{"formula": "CrRu3", "sg": "Pmm2", "xc": "LDA (VWN)", "density of states within about 0.2 eV of the Fermi level [states/eV per atom]": 0.996, "mean Fermi velocity [10⁵ m/s]": 3.862}
{"formula": "InGa2", "sg": "No. 139", "xc": "BEEF-vdW", "density of states within about 0.2 eV of the Fermi level [states/eV per atom]": 0.412, "mean Fermi velocity [10⁵ m/s]": 10.74}
{"formula": "UV2", "sg": "No. 227", "case": "+4.5% uniaxial strain parallel to [001]", "xc": "N12", "density of states within about 0.2 eV of the Fermi level [states/eV per atom]": 2.156, "energy relative to the unstrained cell [meV/atom]": 16.57, "uniaxial stress, positive in tension [GPa]": 7.388}
{"formula": "SrCuSe2", "sg": "No. 63", "case": "(001)-plane biaxial strain: +2.4%, cell clamped out of plane", "xc": "hybrid DFT (HSE06)", "density of states within about 0.2 eV of the Fermi level [states/eV per atom]": 0.089}
{"formula": "YAlCu2O2Se2", "sg": "No. 99", "xc": "DFT (PBEsol)", "density of states within about 0.2 eV of the Fermi level [states/eV per atom]": 0.094}
{"formula": "RhGe", "sg": "No. 62", "case": "applied [010]–[001] shear of +0.75%", "xc": "DFT-LDA", "density of states within about 0.2 eV of the Fermi level [states/eV per atom]": 0.482}
{"formula": "MoSn4C5", "sg": "No. 156", "xc": "DFT-LDA", "density of states within about 0.2 eV of the Fermi level [states/eV per atom]": 0.276}
{"formula": "TiMo2S6", "sg": "No. 8", "case": "(100)-plane biaxial strain: +2%, cell clamped out of plane", "xc": "rev-vdW-DF2", "density of states within about 0.2 eV of the Fermi level [states/eV per atom]": 0.450, "energy relative to the unstrained cell [meV/atom]": 7.384, "mean in-plane stress, positive in tension [GPa]": 3.348}
{"formula": "Ag2CuSn2", "sg": "No. 12", "case": "lattice parameters set to Ag2CuAl2 values", "xc": "DFT (r2SCAN)", "density of states within about 0.2 eV of the Fermi level [states/eV per atom]": 0.278}
{"formula": "MnFe2Co4Pt2", "sg": "No. 156", "case": "(0001)-plane biaxial strain: +2%, cell clamped out of plane", "xc": "hybrid DFT (HSE06)", "remark": "doubtful: the cells may be in different spin or electronic states, so their differences needn't come from the stated change", "density of states within about 0.2 eV of the Fermi level [states/eV per atom]": 0.298, "spin polarisation near the Fermi level [%]": -18.81, "largest spin moment on one atom [μB]": 3.801}
{"formula": "Fe2CoAl2Ga2", "sg": "No. 69", "case": "(001) plane strained biaxially by -3%", "xc": "DFT (PBEsol)", "density of states within about 0.2 eV of the Fermi level [states/eV per atom]": 0.504, "energy relative to the unstrained cell [meV/atom]": 30.27, "mean in-plane stress, positive in tension [GPa]": -13.05}
{"formula": "ordered GaAs0.4Sb0.6", "sg": "No. 160", "case": "(0001) plane strained biaxially by +0.75%", "xc": "vdW-DF", "density of states within about 0.2 eV of the Fermi level [states/eV per atom]": 0.056, "energy relative to the unstrained cell [meV/atom]": 0.996, "mean in-plane stress, positive in tension [GPa]": 0.714}
{"formula": "Sc2C", "sg": "No. 164", "case": "(0001) plane strained biaxially by -0.75%", "xc": "hybrid DFT (HSE06)", "density of states within about 0.2 eV of the Fermi level [states/eV per atom]": 0.517, "mean Fermi velocity [10⁵ m/s]": 2.734, "energy relative to the unstrained cell [meV/atom]": 1.672, "mean in-plane stress, positive in tension [GPa]": -2.039}
{"formula": "AsSb2Te4", "sg": "No. 166", "xc": "rVV10", "density of states within about 0.2 eV of the Fermi level [states/eV per atom]": 0.569}
{"formula": "Ba2CuO3", "sg": "No. 71", "xc": "GAM", "density of states within about 0.2 eV of the Fermi level [states/eV per atom]": 0.145}
{"formula": "CoAg2Cu2", "sg": "I4/mmm", "case": "-1% biaxial strain in the (001) plane", "xc": "hybrid DFT (HSE06)", "density of states within about 0.2 eV of the Fermi level [states/eV per atom]": 0.225, "spin polarisation near the Fermi level [%]": -7.24, "largest spin moment on one atom [μB]": 1.868}